DFT results

Bi2WO6 (space group Pca21)
functional: r2SCANh
net moment: 0.00 μB/atom

PrPd2Ga3 (space group P6/mmm)
functional: DFT-r2SCAN
remark: 4f moments left out
net moment: 0.00 μB/atom

CdS3Zn2 (space group Cc, #9)
functional: r2SCANh
net moment: 0.00 μB/atom

N3YZr2 (space group Immm, #71)
functional: DFT-r2SCAN
net moment: 0.00 μB/atom

AsGeTe3 (space group P21/m, #11)
functional: r2SCAN+rVV10
net moment: 0.00 μB/atom

Cu6Zn3As4S12 (space group P1)
functional: r2SCAN+rVV10
net moment: 0.00 μB/atom

Cu4Se4Zr (space group I-42m, #121)
functional: DFT-HSE06
net moment: 0.00 μB/atom

Mn4O13Sr7 (space group P21/c, #14)
functional: r2SCAN+U
net moment: 0.00 μB/atom

SbTeTh (space group P4/nmm, #129)
functional: optB86b-vdW
net moment: 0.00 μB/atom

Ba2O5Se (space group C2/m, #12)
functional: r2SCAN0
net moment: 0.00 μB/atom

Cu6MoO8 (space group R-3, #148)
functional: r2SCAN+U
net moment: 0.00 μB/atom

Ba2La3Ti3NbO15 (space group P3c1)
functional: DFT-r2SCAN
net moment: 0.00 μB/atom

CrOS2Sc (space group Pnma, #62)
functional: DFT-r2SCAN
net moment: 0.00 μB/atom

Ni2Sc2Zn (space group Immm, #71)
functional: DFT-r2SCAN
net moment: 0.00 μB/atom

Ca2InGe2 (space group P4/mbm)
functional: DFT-r2SCAN
net moment: 0.00 μB/atom

Ge3Mg2O8 (space group P63mc, #186)
functional: DFT-r2SCAN
net moment: 0.00 μB/atom

Al2Br8Pb (space group C2/m, #12)
functional: r2SCAN+rVV10
net moment: 0.00 μB/atom

Na8Cu5O10 (space group Cm)
functional: DFT-r2SCAN
net moment: 0.00 μB/atom

Ba3BiO (space group Pm-3m)
functional: r2SCAN+rVV10
net moment: 0.00 μB/atom

N5Zr8 (space group R-3m, #166)
functional: DFT-r2SCAN
net moment: 0.00 μB/atom

As3CuGe2 (space group Cc, #9)
functional: DFT-r2SCAN
net moment: 0.00 μB/atom

Ge2KO6Sc (space group C2/c, #15)
functional: DFT-HSE06
net moment: 0.00 μB/atom

B6Mo5 (space group Cmmm, #65)
functional: DFT-r2SCAN
net moment: 0.00 μB/atom

orthorhombic P2Si (space group Pbam, #55)
functional: r2SCAN+rVV10
net moment: 0.00 μB/atom